Calculated properties

When tetragonal NbPt2Al5 (#139) is calculated with MACE-MPA-0 (machine-learned potential) (remark: without LO-TO splitting), the highest Γ-point phonon frequency is 322 cm-1.